Computed values

the gas-phase reaction AlCl2(NEtMe) → AlCl2(NHMe) + C2H4; PBE0-D3(BJ) (remark: not checked against measurements); reaction enthalpy at 298 K 90.3 kJ/mol; reaction entropy at 298 K and 1 bar 163 J/(mol K)
gas-phase reaction Ti(NHEt)(NMe2)3 → TiH(NMe2)3 + HN=CHMe; r2SCAN-D4//PBE0-D3(BJ) (remark: not checked against measurements); reaction enthalpy at 298 K 185.6 kJ/mol
gas-phase reaction RhCl(PF3)2 + H2 → RhH(PF3)2 + HCl; ωB97M(2)//PBE0-D3(BJ) (remark: not checked against measurements); reaction enthalpy at 298 K 91.5 kJ/mol
gas-phase reaction W(OMe)6 + H2O → W(OH)(OMe)5 + MeOH; CCSD(T)//PBE0-D3(BJ) (remark: not checked against measurements); reaction enthalpy at 298 K 18.9 kJ/mol
gas-phase ligand-exchange reaction BCl<sub>3</sub> + SiH<sub>2</sub>I<sub>2</sub> → BCl<sub>2</sub>I + SiH<sub>2</sub>ClI; ωB97M-V//ωB97X-D3(BJ) (remark: not checked against measurements); reaction enthalpy at 298 K 14.8 kJ/mol; Gibbs energy of reaction at 100 °C and 1 bar 8.4 kJ/mol; Gibbs energy of reaction at 200 °C and 1 bar 6.6 kJ/mol; Gibbs energy of reaction at 300 °C and 1 bar 4.7 kJ/mol; Gibbs energy of reaction at 400 °C and 1 bar 2.8 kJ/mol
the gas-phase ligand exchange Ga(CH3)3 + BCl3 → Ga(CH3)2Cl + BCl2CH3; r2SCAN-D4//ωB97X-D3(BJ) (remark: not checked against measurements); reaction enthalpy at 298 K -92.6 kJ/mol
the gas-phase silylation Ru(dmpd)2 + SiH4 → Ru(SiH3)(dmpd) + Hdmpd, Hdmpd: 2,4-dimethyl-1,3-pentadiene, dmpd: 2,4-dimethylpentadienyl; ωB97M-V//ωB97X-D3(BJ) (remark: not checked against measurements); reaction enthalpy at 298 K 193.0 kJ/mol; Gibbs energy of reaction at 100 °C and 1 bar 154.0 kJ/mol; Gibbs energy of reaction at 200 °C and 1 bar 144.2 kJ/mol; Gibbs energy of reaction at 300 °C and 1 bar 134.6 kJ/mol; Gibbs energy of reaction at 400 °C and 1 bar 125.1 kJ/mol
gas-phase reaction Al(N(CH3)2)2(Me-amd) → AlH(N(CH3)2)(Me-amd) + CH3NCH2, Me-amd: N,N'-dimethylacetamidinate; PBE0-D3(BJ) (remark: not checked against measurements); reaction enthalpy at 298 K 172.9 kJ/mol; reaction entropy at 298 K and 1 bar 177 J/(mol K)